- Zr2CrZn in P4/mmm: DFT-r2SCAN quadrupole coupling size (Cr) 2.76 MHz, highest NQR line (Cr) 1.38 MHz, field gradient Vzz (Zn) 0.46 ×10²¹ V/m², field gradient's asymmetry (Zn) 0.00, quadrupole coupling size (Zn) 1.34 MHz, highest NQR line (Zn) 0.403 MHz
- HfZr3S8 in R-3m: r2SCAN+rVV10 quadrupole coupling size (Zr) 2.13 MHz, highest NQR line (Zr) 0.588 MHz
- orthorhombic EuMgGe in Pnma: DFT-r2SCAN quadrupole coupling size (Mg) 3.00 MHz, highest NQR line (Mg) 0.879 MHz, field gradient Vzz (Ge) 6.67 ×10²¹ V/m², field gradient's asymmetry (Ge) 0.40, quadrupole coupling size (Ge) 31.6 MHz, highest NQR line (Ge) 5.20 MHz
- tetragonal Y2MgZrO in P4/mmm: DFT-r2SCAN quadrupole coupling size (O) 0.029 MHz, highest NQR line (O) 0.009 MHz
- orthorhombic RbGdMnSe3 in Cmcm: r2SCAN+rVV10 quadrupole coupling size (Gd) 217 MHz, highest NQR line (Gd) 112 MHz, field gradient Vzz (Mn) -3.29 ×10²¹ V/m², field gradient's asymmetry (Mn) 0.12, quadrupole coupling size (Mn) 26.2 MHz, highest NQR line (Mn) 7.85 MHz
- tetragonal BaMg2AgGe in I4mm: DFT-r2SCAN quadrupole coupling size (Ge) 34.2 MHz, highest NQR line (Ge) 5.69 MHz
- tetragonal Li2EuGeSe4 in I-42m: DFT-r2SCAN quadrupole coupling size (Eu) 42.2 MHz, highest NQR line (Eu) 12.7 MHz, field gradient Vzz (Ge) 0.74 ×10²¹ V/m², field gradient's asymmetry (Ge) 0.00, quadrupole coupling size (Ge) 3.49 MHz, highest NQR line (Ge) 0.582 MHz
- tetragonal ordered TaW0.5Mo0.5 in P4/mmm: DFT-r2SCAN quadrupole coupling size (Mo) 0.126 MHz, highest NQR line (Mo) 0.038 MHz
- rhombohedral La4InGa2 in R-3m: DFT-r2SCAN quadrupole coupling size (Ga) 3.90 MHz, highest NQR line (Ga) 1.95 MHz
- Ti2NiP2 in P63/mmc: DFT-r2SCAN quadrupole coupling size (Ni) 1.39 MHz, highest NQR line (Ni) 0.695 MHz
- monoclinic Mn2Co2Al7 in C2/m: DFT-r2SCAN quadrupole coupling size (Co) 28.6 MHz, highest NQR line (Co) 6.07 MHz
- Zr4AuInN2 in P-6m2: DFT-r2SCAN quadrupole coupling size (N) 0.234 MHz, highest NQR line (N) 0.176 MHz
- tetragonal SrCuAs in I41md: DFT-r2SCAN quadrupole coupling size (Cu) 59.5 MHz, highest NQR line (Cu) 29.7 MHz, field gradient Vzz (As) -9.19 ×10²¹ V/m², field gradient's asymmetry (As) 0.13, quadrupole coupling size (As) 69.1 MHz, highest NQR line (As) 34.7 MHz
- K2InGaF6 in R-3: DFT-r2SCAN quadrupole coupling size (In) 41.3 MHz, highest NQR line (In) 6.88 MHz, field gradient Vzz (Ga) -0.068 ×10²¹ V/m², field gradient's asymmetry (Ga) 0.00, quadrupole coupling size (Ga) 0.279 MHz, highest NQR line (Ga) 0.140 MHz
- orthorhombic In14BiSb in Amm2: DFT-r2SCAN quadrupole coupling size (Sb) 156 MHz, highest NQR line (Sb) 45.0 MHz
- orthorhombic SrLaGaO4 (strontium lanthanum gallate) in Cmcm: DFT-r2SCAN quadrupole coupling size (La) 65.4 MHz, highest NQR line (La) 14.0 MHz, field gradient Vzz (Ga) 4.77 ×10²¹ V/m², field gradient's asymmetry (Ga) 0.01, quadrupole coupling size (Ga) 19.7 MHz, highest NQR line (Ga) 9.87 MHz
- orthorhombic V3CrMn in Cmcm: DFT-r2SCAN quadrupole coupling size (Mn) 2.05 MHz, highest NQR line (Mn) 0.595 MHz
- RbZnI3 in Cmc21: r2SCAN+rVV10 quadrupole coupling size (Zn) 7.86 MHz, highest NQR line (Zn) 2.28 MHz
- NaBa3RhO6 in R-3c: DFT-r2SCAN quadrupole coupling size (O) 5.70 MHz, highest NQR line (O) 1.65 MHz
- ReCoB in Pnma: DFT-r2SCAN quadrupole coupling size (Co) 30.1 MHz, highest NQR line (Co) 6.22 MHz, field gradient Vzz (B) -0.30 ×10²¹ V/m², field gradient's asymmetry (B) 0.22, quadrupole coupling size (B) 0.298 MHz, highest NQR line (B) 0.150 MHz
- Sr2ZnN2 in I4/mmm: DFT-r2SCAN quadrupole coupling size (Zn) 61.0 MHz, highest NQR line (Zn) 18.3 MHz, field gradient Vzz (N) 2.98 ×10²¹ V/m², field gradient's asymmetry (N) 0.00, quadrupole coupling size (N) 1.47 MHz, highest NQR line (N) 1.10 MHz
- AuInGeS3 in Cmcm: DFT-r2SCAN quadrupole coupling size (Ge) 50.0 MHz, highest NQR line (Ge) 8.21 MHz
- BaNiIrZn in R3m: DFT-r2SCAN quadrupole coupling size (Ni) 21.9 MHz, highest NQR line (Ni) 11.0 MHz, field gradient Vzz (Zn) 11.2 ×10²¹ V/m², field gradient's asymmetry (Zn) 0.00, quadrupole coupling size (Zn) 33.1 MHz, highest NQR line (Zn) 9.94 MHz
- monoclinic K6SBr2Cl2 in C2/m: r2SCAN+rVV10 quadrupole coupling size (Br) 8.90 MHz, highest NQR line (Br) 4.89 MHz, field gradient Vzz (Cl) 0.76 ×10²¹ V/m², field gradient's asymmetry (Cl) 0.13, quadrupole coupling size (Cl) 1.50 MHz, highest NQR line (Cl) 0.751 MHz
- hexagonal Sc3Pd2Ga3 in P-62m: DFT-r2SCAN quadrupole coupling size (Pd) 165 MHz, highest NQR line (Pd) 49.4 MHz, field gradient Vzz (Ga) -6.69 ×10²¹ V/m², field gradient's asymmetry (Ga) 0.37, quadrupole coupling size (Ga) 27.6 MHz, highest NQR line (Ga) 14.1 MHz
- C11H10Cl2CuIN2S2 in P-1: r2SCAN+rVV10 quadrupole coupling size (I) 449 MHz, highest NQR line (I) 130 MHz
- tetragonal BaPtCl4 in I-4m2: r2SCAN+rVV10 quadrupole coupling size (Cl) 38.6 MHz, highest NQR line (Cl) 19.8 MHz
- orthorhombic TiMoNi6 in Pmm2: DFT-r2SCAN quadrupole coupling size (Mo) 1.57 MHz, highest NQR line (Mo) 0.463 MHz
- tetragonal BaMgIn2Ga in I-4m2: DFT-r2SCAN quadrupole coupling size (Mg) 6.81 MHz, highest NQR line (Mg) 2.04 MHz, field gradient Vzz (In) -5.64 ×10²¹ V/m², field gradient's asymmetry (In) 0.81, quadrupole coupling size (In) 105 MHz, highest NQR line (In) 16.6 MHz
- BaMg2PtSi in I4mm: DFT-r2SCAN quadrupole coupling size (Mg) 4.30 MHz, highest NQR line (Mg) 1.27 MHz, field gradient Vzz (Si) 1.26 ×10²¹ V/m², field gradient's asymmetry (Si) 0.00
- tetragonal CaLaON in P4/mmm: DFT-r2SCAN quadrupole coupling size (La) 48.2 MHz, highest NQR line (La) 10.3 MHz, field gradient Vzz (O) -3.26 ×10²¹ V/m², field gradient's asymmetry (O) 0.00, quadrupole coupling size (O) 2.02 MHz, highest NQR line (O) 0.605 MHz
- orthorhombic Ni2InAs in Pbcm: DFT-r2SCAN quadrupole coupling size (As) 40.6 MHz, highest NQR line (As) 20.9 MHz